Computed values

- Ru₂PdAl₃ (space group No. 123): r²SCAN bulk modulus B_0 200 GPa
- BaLaAlO4 (space group P212121): r²SCAN bulk modulus B_0 113 GPa
- Na₂FeO₄ (space group No. 63): r²SCAN+U bulk modulus B_0 45 GPa
- TiTa₂Nb₅ (space group No. 139): r²SCAN bulk modulus B_0 163 GPa